First-principles data

hcp Ru (11-23)[1-100] symmetric tilt grain boundary containing Zn, one solute atom per 0.83 nm²
functional: PBEsol
remark: the same calculation in r2SCAN missed its lab check
segregation energy at the most stable site, relative to a substitutional site in bulk Ru (negative = favorable segregation): -0.92 eV